Calculations on the reaction OH* + MeSO3H → O3SMe* + H2O (surface group's replacement) on hydroxylated In2O3 (bixbyite) (111), 3.4 bridging OH/nm^2 (1.78 nm² cell) with RPBE//r2SCAN+rVV10 (remark: not checked against measurements; a barrierless path may exist; a higher saddle may lie on the way; a lower path may exist; the product isn't quite the equation's; the saddle covers only a later part of the step; the saddle covers only part of the step) yield a reverse barrier (from the adsorbed products) of 0.10 eV.
With rev-vdW-DF2//r2SCAN+rVV10, we obtain for the etch step (*N)2(*NH)SiF + HF(g) + HF(g) → (*N)2SiF2 + *NH2 + HF(g) (HF breaking the Si-N back bond (to *NH), with a second HF as the proton's relay) on amorphous Si3N4 with 4.3 NH2 and 4.3 NH per nm² (at the Si that starts bonded to F at 1.61, N at 1.70, N at 1.78 and N at 1.82 Å, whose 1.70 Å bond breaks, 1.16 nm² cell) (remark: r2SCAN+rVV10 missed its lab check on barriers; a higher saddle may lie on the way; its edge-sharing tetrahedra may be unusually reactive; one patch of a glass that a learned potential made; one site of one small amorphous model; the path runs on past a lower adduct; the saddle covers only a later part of the step; the saddle covers only part of the step; the surface is metastable, as it has a lower form) a reverse barrier (from an intermediate) of 0.36 eV.
Calculations on the etch step (*O)2SiF2 + HF(g) + NH3(g) → (*O)SiF3 + *OH + NH3(g) (HF breaking the Si-O back bond, with NH3 as the proton's relay; once the site has reacted with 1 HF) on α-cristobalite SiO2(101) with 4.9 F per nm² (1.63 nm² cell) with r2SCAN+rVV10 (remark: this method missed its lab check on barriers; a barrierless path may exist; a higher saddle may lie on the way; the saddle covers only a later part of the step; the saddle covers only part of the step) yield a reverse barrier (from the adsorbed products) of 0.10 eV.
With r2SCAN+rVV10, we obtain for an interfacial Si dangling bond (O₂Si back-bonds) at the Si(110)/SiO2 interface (1.4 Å into the amorphous SiO2 from interface 1, total charge 0, reaction: Si-F + H2O → Si-OH + HF) (remark: one path at one site in one model; a route with other bond changes is lower; the products have a lower arrangement; not checked against measurements) a reverse barrier of 0.72 eV.
With HSE06-D3(BJ)//r2SCAN+rVV10, we obtain for the reaction MoO2Cl2 → MoO2Cl* + Cl* (dissociative adsorption) on bare Ge(100) with asymmetric dimers in a p(2×2) arrangement (1.28 nm² cell) (remark: r2SCAN+rVV10 missed its lab check on barriers; its electronic state is in doubt) a reverse barrier of 0.68 eV.